Calculated properties

Formula  Space group  measured  Theory  Result
LiTiO$_2$  I4$_1$/amd, #141  -  r2SCAN  volume per atom 9 Å3/atom
Nb$_7$VO$_{20}$  Immm, #71  -  PBEsol  G 62 GPa; Young's modulus 165 GPa
Cd4ZnBe3S8  C2  -  r2SCAN+rVV10  total magnetic moment per atom 0.0 μB per atom
Ni$_2$RuWRe$_2$O$_{12}$  Cmmm, #65  -  r2SCAN  density 8.35 g/cm^3; decomposition energy (negative if stable) 65 meV/atom; cohesion energy 5.66 eV/atom; D(E$_F$) 0.11 per eV per atom
YMgCu$_4$(331)  F$\bar{4}$3m, #216  -  r2SCAN  surface energy γ 1.5 J m-2
Fe$_{11}$Ti(PO$_4$)$_8$  P$\bar{1}$, #2  -  r2SCAN+U  G 43 GPa; Young's modulus 112 GPa
LiAgHgSnS$_4$  I$\bar{4}$, #82  -  HSE06  computed VBM–CBM gap 1.9 eV
CaBAsO5  P31  CaBAsO5 (hexagonal): density 3.7 g/cm³  r2SCAN  density 3.72 g/cm^3; decomposition energy (negative if stable) 6 meV/atom; cohesion energy 5.54 eV/atom